Simulation summary

1. rhombohedral V2TiZrN4 (R-3m, no. 166), boron substituting for nitrogen (B_N) (next to 3 Ti and 3 Zr), doped with 12.5% boron: DFT (r2SCAN) D(E) averaged from about 0.4 eV below to about 0.4 eV above EF 0.585 states/eV per atom
2. La2Ag3Zn4In (P-4m2), neutral La-on-Zn antisite (site 1 of 3), 30-atom cell: DFT (r2SCAN) D(E) averaged from about 0.4 eV below to about 0.4 eV above EF 0.632 states/eV per atom
3. orthorhombic Al8RhCoRu6 (Cmmm, no. 65): DFT (r2SCAN) (remark: doubtful) D(E) averaged from about 0.4 eV below to about 0.4 eV above EF 0.582 states/eV per atom
4. orthorhombic V2WNbS8 (Pmm2, no. 25), neutral sulfur vacancy (Vac_S) (next to 1 V and 2 W), 24-atom host supercell: rVV10 D(E) averaged from about 0.4 eV below to about 0.4 eV above EF 0.495 states/eV per atom, near-EF spin polarization -11.49 %, total spin moment per cell 4.302 Bohr magnetons, maximum atom-resolved spin moment 0.988 Bohr magnetons
5. tetragonal LaN2 (I4/mmm, no. 139): LAK D(E) averaged from about 0.4 eV below to about 0.4 eV above EF 0.585 states/eV per atom
6. CoSn2 (I4/mcm): optB86b-vdW D(E) averaged from about 0.4 eV below to about 0.4 eV above EF 0.558 states/eV per atom
7. orthorhombic Ta5Si3 (Fmmm, no. 69): HSE03 D(E) averaged from about 0.4 eV below to about 0.4 eV above EF 0.314 states/eV per atom
8. tetragonal SnZr2 (P4/nmm, no. 129), bismuth substituting for tin (Bi_Sn), site fraction 1/8: r²SCAN+D3(BJ)-ATM+SOC D(E) averaged from about 0.4 eV below to about 0.4 eV above EF 0.751 states/eV per atom
9. TiHf2Se6, neutral hafnium-on-titanium antisite (Hf_Ti) in a sheet, 36-atom host supercell: DFT-PBEsol D(E) averaged from about 0.4 eV below to about 0.4 eV above EF 0.248 states/eV per atom
10. tetragonal SnPt5P (P4/mmm, no. 123): MS-PBEl D(E) averaged from about 0.4 eV below to about 0.4 eV above EF 0.362 states/eV per atom
11. orthorhombic WVGeSi3 (Amm2, no. 38), hafnium substituting for tungsten (Hf_W), site fraction 1/6: DFT (LDA) D(E) averaged from about 0.4 eV below to about 0.4 eV above EF 0.329 states/eV per atom
12. hexagonal Zr3MgC2 (P6_3/mmc, no. 194), neutral native zirconium interstitial (Zr_i), 36-atom host supercell: DFT (r2SCAN) D(E) averaged from about 0.4 eV below to about 0.4 eV above EF 0.446 states/eV per atom
13. monoclinic Pt7Ba3B2 (C2/m, no. 12): hybrid DFT (HSE06) D(E) averaged from about 0.4 eV below to about 0.4 eV above EF 0.214 states/eV per atom
14. beta-Cu4Ti: r²SCAN+D3(BJ) D(E) averaged from about 0.4 eV below to about 0.4 eV above EF 0.384 states/eV per atom
15. monoclinic Zn4Pt2La3 (C2/m, no. 12), nickel substituting for platinum (Ni_Pt), site fraction 1/6: DFT-PBEsol D(E) averaged from about 0.4 eV below to about 0.4 eV above EF 0.710 states/eV per atom
16. triclinic Zn3Sb2 (P-1, no. 2): vdW-DF3-opt1 D(E) averaged from about 0.4 eV below to about 0.4 eV above EF 0.079 states/eV per atom
17. cubic MoTa7 (Im-3m, no. 229), neutral tantalum vacancy (V_Ta) (next to 8 Ta), 32-atom host supercell: DFT-PBEsol D(E) averaged from about 0.4 eV below to about 0.4 eV above EF 1.132 states/eV per atom
18. hexagonal CuSrSb (P6_3/mmc, no. 194), lutetium substituting for strontium (Lu_Sr), doped with 25% lutetium: DFT-PBEsol D(E) averaged from about 0.4 eV below to about 0.4 eV above EF 0.333 states/eV per atom
19. hexagonal AuSrSi (P6_3/mmc, no. 194): MS1 (remark: doubtful) D(E) averaged from about 0.4 eV below to about 0.4 eV above EF 0.530 states/eV per atom
20. triclinic Y6Si2SbTe3 (P-1, no. 2), indium substituting for silicon (In_Si), site fraction 1/6: DFT (r2SCAN) D(E) averaged from about 0.4 eV below to about 0.4 eV above EF 0.254 states/eV per atom
21. MnAl6 (Cmcm), Au substituting for Al (site 1 of 3), 1 in 24: optB86b-vdW D(E) averaged from about 0.4 eV below to about 0.4 eV above EF 0.422 states/eV per atom
22. hexagonal YSi2: DFT (r2SCAN) D(E) averaged from about 0.4 eV below to about 0.4 eV above EF 0.506 states/eV per atom
23. Fe5Sn (P-3m1), neutral Fe vacancy (next to 11 Fe and 3 Sn), 36-atom cell: HSEsol D(E) averaged from about 0.4 eV below to about 0.4 eV above EF 0.304 states/eV per atom, near-EF spin polarization -24.06 %, total spin moment per cell 80.51 Bohr magnetons, maximum atom-resolved spin moment 3.162 Bohr magnetons
24. SrPdAuSi2 (I-4m2), Ge substituting for Si, 1 in 10: DFT-PBEsol D(E) averaged from about 0.4 eV below to about 0.4 eV above EF 0.434 states/eV per atom
25. orthorhombic Pd2Nb (Immm, no. 71), manganese substituting for palladium (Mn_Pd), doped with 5.56% manganese: DFT (r2SCAN) D(E) averaged from about 0.4 eV below to about 0.4 eV above EF 0.626 states/eV per atom, near-EF spin polarization -4.58 %, total spin moment per cell 3.895 Bohr magnetons, maximum atom-resolved spin moment 3.991 Bohr magnetons
26. rhombohedral Al7Ag (R-3m, no. 166): vdW-DF2 D(E) averaged from about 0.4 eV below to about 0.4 eV above EF 0.356 states/eV per atom
27. hexagonal Al2RuHf6 (P-62m, no. 189), neutral hafnium vacancy (V_Hf) (13-fold site), 27-atom host supercell: DFT-PBEsol D(E) averaged from about 0.4 eV below to about 0.4 eV above EF 0.957 states/eV per atom
28. monoclinic SnAl2GaRhSc3Ge (Pm, no. 6): AM05 D(E) averaged from about 0.4 eV below to about 0.4 eV above EF 0.374 states/eV per atom
29. monoclinic Ti2Br4ICl (Pm, no. 6): DFT (LDA) D(E) averaged from about 0.4 eV below to about 0.4 eV above EF 1.008 states/eV per atom
30. tetragonal ScY4As5 (I4/m, no. 87): DFT (r2SCAN) D(E) averaged from about 0.4 eV below to about 0.4 eV above EF 0.090 states/eV per atom
31. monoclinic Sn3Rh4As (Pm, no. 6), palladium substituting for rhodium (Pd_Rh) (next to 1 As, 2 Rh and 5 Sn), site fraction 1/16: DFT (r2SCAN) D(E) averaged from about 0.4 eV below to about 0.4 eV above EF 0.381 states/eV per atom
32. rhombohedral SiTe (R-3m, no. 166), nickel substituting for silicon (Ni_Si), site fraction 1/14: rVV10 D(E) averaged from about 0.4 eV below to about 0.4 eV above EF 0.320 states/eV per atom